H at the Σ7 (321)[-111] symmetric tilt grain boundary in bcc Mo, most stable interstitial segregation site, A = 0.93 nm² per solute atom by r2SCAN (remark: this method missed its lab check) → solute trapping energy relative to an interstitial site in bulk Mo, negative if trapped -0.81 eV